At the rev-vdW-DF2 level, RuO(cymene) adsorbed on Ru(10-15) (cymene: p-cymene) (remark: a bond is so stretched that an adsorbate may be little more than its pieces) shows a net Bader charge on the adsorbate of -0.96 e, a work function change on adsorption (one adsorbate per 1.69 nm²) of -0.70 eV and a highest harmonic wavenumber of the adsorbate of 3076 cm-1.
At the RPBE//rev-vdW-DF2 level, scission of surface-bound CC(O)CHCO into surface-bound CHC(C)O and CO on Rh(211) (remark: not checked against measurements) shows a reaction energy (each species adsorbed separately) of -1.14 eV.
At the optB88-vdW//r²SCAN+rVV10 level, the reaction OH* + PhCOOH → C7H5O2* + H2O (PhCOOH = benzoic acid) on amorphous Al2O3 with 7.2 OH/nm² (simulation cell cross-section 1.11 nm²) (remark: r2SCAN+rVV10 missed its lab check on barriers; a lower path may exist; an unconfirmed saddle; includes a surface proton's move; one patch of a glass that a learned potential made; the slab has a lower form) shows an activation barrier (from the adsorbed state) of 0.41 eV.
At the HSE06 at r²SCAN's lattice level, C on O's site next to Ti on Hf's site in monoclinic HfO2 in P21/c (charge +4, at a 3-fold site of O, C1 symmetry, local vibrational mode: the highest of 3, mainly a stretch of O-C) (remark: its lab check passed, but had no case like this) shows a harmonic wavenumber of 1407 cm-1.
According to r²SCAN-D4//ωB97X-D3(BJ), the gas-phase dissociation RhCp(NCMe) → RhCp + MeCN (NCMe: acetonitrile) (remark: not checked against measurements) has a bond dissociation energy at 0 K of 1.38 eV.
At the optB88-vdW//r²SCAN+rVV10 level, the reaction HfCl4 → HfCl3* + Cl* on dried a-SiO2 with strained, exposed Si sites and 1.4 free OH/nm² (simulation cell cross-section 1.45 nm²) (remark: r2SCAN+rVV10 missed its lab check on barriers; one patch of a glass that a learned potential made; other bonds change too; the slab has a lower form) shows an activation barrier (from the adsorbed state) of 1.07 eV, a transition-state energy (relative to the separated reactants) of -0.18 eV and a largest barrier from a minimum on the path itself of 1.38 eV.
According to transition-state theory on ωB97M-V//r²SCAN+rVV10, H2 adsorbed on a-Ta2O5 with chemisorbed Ru(CO)3(tmm·H) (OH: 4.7 nm⁻², bound through O, formed from Ru(tmm)(CO)3 + O-H*) (simulation cell cross-section 1.27 nm²) (remark: not checked against measurements; one patch of a glass that a learned potential made; the slab has a lower form) has a Arrhenius activation energy of molecular desorption (250 °C) of 0.29 eV, a log10 of the rate constant of molecular desorption in s⁻¹ (150 °C) of 9.1, a log10 of the rate constant of molecular desorption in s⁻¹ (250 °C) of 9.8, a log10 of the rate constant of molecular desorption in s⁻¹ (350 °C) of 10.2 and a log10 of the rate constant of molecular desorption in s⁻¹ (450 °C) of 10.5.
At the PBE0-D3(BJ)/SMD//B3LYP-D4 with no outer waters level, the ligand-exchange equilibrium [Fe(H2O)6]²⁺ + C2H7NO ⇌ [Fe(C2H7NO)(H2O)4]²⁺ + 2 H2O in water (ligand, in any protonation state: ethanolamine) (remark: the same calculation in ωB97M-V/SMD missed its lab check; the method's mean absolute error on like measurements is 8.8 log units) shows a log10 of the binding constant at 25 °C of 6.2.
At the optB88-vdW//r²SCAN+rVV10 level, an inhibitor layer of (dimethylamino)trimethylsilane (bound by SiMe3(NMe2) → SiC3H9* + C2H6N*) on bare C54-TiSi2(001) (1.57 nm² cell) (remark: r2SCAN+rVV10 missed its lab check on layers' densities and losses; its electronic state is in doubt; the slab has a lower form) shows a reaction energy per added molecule (from 0.6 to 1.3 per nm²) of -1.27 eV and a reaction energy per added molecule (from 1.3 to 1.9 per nm²) of -0.59 eV.
At the r²SCAN level, a Ga atom (with a share of the trapped electrons; neighbours O at 1.90, 1.92 and 1.92 Å; nearest metal Zn at 2.45 Å; 1.6 Å from the defect) at an O vacancy (charge 0; the missing O was bonded to 1 Ga and 2 Zn; nearest metals Zn at 1.6 Å, Ga at 1.6 Å, Zn at 2.2 Å, Zn at 2.6 Å and Ga at 3.3 Å) in amorphous phase of In-Ga-Zn-O with 1:3:6 cation stoichiometry (remark: not checked against measurements; a learned potential made the glass; with the core hole its sign may differ) shows an initial-state Ga 1s binding-energy shift (relative to its element's mean in the defect-free film) of 0.07 eV and an initial-state Ga 1s binding-energy shift (relative to the same atom without the defect) of 0.12 eV.
At the PBEsol level, the band of the Ge-Si stretch of SiH3 bonded to Ge (mixed with the motion of the slab's own bonds; one mode per cell) at the reacting site after the step SiH4(g) → SiH3* + H* (at neighbouring atoms of two dimers in one row (bare Si and bare Ge)) on bare Si(001)-2×1 (supercell cross-section 2.4 nm²) (remark: the product may have lower forms) shows a harmonic wavenumber of 342 cm-1.
According to r²SCAN+rVV10, the reaction Si2Cl6 → SiCl3* + SiCl3* (dissociative adsorption; SiCl3 = trichlorosilyl) on (110) face of molybdenum with 0.5 monolayer of atomic oxygen in a (2×1) superstructure on threefold-coordinated hollow sites (periodic surface cell, 1.12 nm²) has a zero-point correction to the reaction energy (from the separated reactants to the product) of 0.05 eV.
At the harmonic transition-state theory on r²SCAN+rVV10//rev-vdW-DF2 level, the elementary step Rh(CH3C(O)CC(CH3)O)* ⟶ Rh* + CH3C(O)CC(CH3)O* on Al/Rh-terminated RhAl(110) (remark: the same calculation in rev-vdW-DF2 missed its lab check on barriers) shows a log10 of the forward rate constant in s⁻¹ (200 °C) of 10.3, a log10 of the forward rate constant in s⁻¹ (300 °C) of 10.8, a log10 of the forward rate constant in s⁻¹ (400 °C) of 11.1 and a log10 of the backward rate constant in s⁻¹ (300 °C, per site at unit coverages) of 11.0.
At the r²SCAN level, m-ZrO2 (210) twin boundary shows a shortest O-O distance of 2.44 Å, a shortest O-Zr distance of 1.95 Å and a shortest Zr-Zr distance of 2.94 Å.
At the HSE06 level, N on C's site next to P on Si's site in 4H-SiC in P63mc (in its lowest form at each charge) (remark: the pair may not be bound; not checked against measurements) shows a transition level above valence band (+2/0) of 2.05 eV, a pressure coefficient of the transition level's height above the valence band (+2/0) of 16 meV/GPa and a pressure coefficient of the transition level's depth below the conduction band (+2/0) of -14 meV/GPa.
According to r²SCAN+rVV10//rev-vdW-DF2, splitting of chemisorbed AlCl4 into adsorbed AlCl3 and a chlorine adatom on Al-terminated Al3Ti(110) (remark: this method puts whole depositions too far uphill) has a reaction energy (each species adsorbed separately) of -0.36 eV.